Calculated properties

| formula | system | theory | remark | result |
|---|---|---|---|---|
| amorphous In-Ga oxide (In:Ga = 2:1) | defect-free, quenched sample 7 | r²SCAN ΔSCF | such values missed their lab check; a learned potential made the glass | offset of the average oxygen 1s minus indium 3d binding-energy difference from the crystalline In2O3 value -0.02 eV; avg. O 1s − Ga 2p BE separation shift (sample minus β-Ga2O3 crystal) -0.51 eV |
| amorphous In-Ga-Zn oxide (In:Ga:Zn = 1:1:2) | defect-free, quenched sample 8 | r²SCAN ΔSCF | such values missed their lab check; a learned potential made the glass | offset of the average oxygen 1s minus indium 3d binding-energy difference from the crystalline In2O3 value 0.12 eV; avg. O 1s − Ga 2p BE separation shift (sample minus β-Ga2O3 crystal) -0.34 eV; offset of the average oxygen 1s minus zinc 2p binding-energy difference from the crystalline ZnO value -0.50 eV |